Calculated properties

2H-CuAlO2 (P63/mmc), -3.6% biaxial strain in the (0001) plane; GW (G0W0 from PBE); calculated minimum direct band gap: 3.318 eV